Calculated properties

Compound & Space group & Case & Method & Remark & Result \\
\hline
Cs₂CoSeSF & Cm, #8 & +1% uniaxial strain along [11-20] & r2SCAN & - & total energy per atom referenced to zero strain 0.493 meV/atom; tension-positive uniaxial stress 0.691 GPa \\
Ni₅MgAs & P4/mmm, #123 & - & PET-OMat-S (machine-learned potential) & - & Hill shear modulus 52.79 GPa; VRH Young's modulus 140.8 GPa; elastic constant C11 180.2 GPa; elastic constant C12 115.8 GPa; elastic constant C13 122.9 GPa; elastic constant C33 183.7 GPa \\
Sc₅SiSeS₃ & Cm, #8 & - & LDA & - & DOS near E_F (about ±0.2 eV) 0.454 states/eV per atom \\
W₂V₂CN₃ & Cmmm, #65 & - & PET-OMat-S (machine-learned potential) & without LO-TO splitting & top zone-centre optical mode 804 cm-1 \\
ZnSb₂O₆ & P3̄1m, #162 & - & PET-OMat-S (machine-learned potential) & - & frequency of the lowest Γ-point optical mode (negative values denote imaginary frequencies) 113.1 cm-1 \\
C₈H₇BrO₂ & P1̄, #2 & - & r2SCAN+D3(BJ) & doubtful & hole eff. mass (directional harmonic avg.) 3.375 m₀ \\
HgMg5Se4Te2 & P3m1 & - & HSE06 & - & calculated min. direct gap 1.395 eV \\
C8H8O2Te2 & P-1 & - & PBEsol+D3(BJ) & - & calculated min. direct gap 0.816 eV \\